Simulation summary

| Crystal | Symmetry | Case | Theory | Remark | Frequency below which phonons carry 50% of the heat [THz] | Λ_ph at 50% cumulative κ_ph [nm] |
|---|---|---|---|---|---|---|
| monoclinic HfO2 | P21/c | Mn on Hf's site, charge -2, 5 unpaired electrons, no free-carrier scattering, 1e20 defects/cm³, 300 K, relaxation-time approximation | HSE06 (partly with r2SCAN force constants) + T-matrix and Boltzmann transport | the same calculation in r2SCAN missed its lab check on dopants that give free carriers; the defect's scattering is probably a little low; leaves out scattering by the defect's spin or reorientation; the host's anharmonic force constants fit less well than usual | 2.2 | 39 |